Formula, Symmetry, System, Method, Remark, Magnetic moment [μB/atom]
PbRuTeO6, No. 149, under an applied pressure of 2.5 GPa, CAM-B3LYP, -, 0.22
K2TaRuO6, Fm-3m, -, DFT (PBEsol), not the ground state, 0.13
chromium(II) oxide (CrO), No. 131, -, DFT (r2SCAN), not the ground state, 1.70
NbFeP, No. 216, with the lattice vectors of NbFeAs, DFT (LDA), -, 0.00
MnPtH6, No. 148, -, hybrid DFT (HSE06), -, 0.00
SrCrF6, R-3m, -, WC, -, 0.25
TiV2Mn3, No. 123, -, optB88-vdW, doubtful, 0.11
Cs2RuBr2Cl4, I4/mmm, -, DFT (r2SCAN), -, 0.22